Simulation summary

Q: What does MACE-MPA-0 (machine-learned potential) give for the (010) surface of Ta3CN2 (Amm2) (4.6 Å film)?
A: The surface energy is 2.67 J/m².

Task: estimate the r²SCAN+rVV10 result for Ga4ScAl3O12 (P1, No. 1).
Answer: theoretical band gap 3.95 eV

Q: What does r²SCAN+D3(BJ) give for ordered HfS0.5Se1.5 (Pm, No. 6)?
A: The lattice constant a is 6.139 Å, the lattice constant b is 3.715 Å, the lattice constant c is 6.425 Å, the density is 7.094 g/cm³, the mean distance to the nearest neighbour is 2.597 Å and the β of the conventional cell is 90.14 °.

Q: What does PBE+D3(BJ) give for a neutral Mo vacancy (next to 3 Se and 3 Te) in WMoSe3Te (P3m1) (36-atom cell, from the pure elements)?
A: The defect formation energy is 4.00 eV.